* Sc2SbTe (P4/mmm): PET-OMAD-S (machine-learned potential) wavenumber of the lowest-lying optical phonon at the Brillouin zone centre (negative if imaginary) 41.47 1/cm
* cubic ordered Ta0.5Nb0.5W (Fm-3m): mBEEF cell volume per atom 16.2 Å³/atom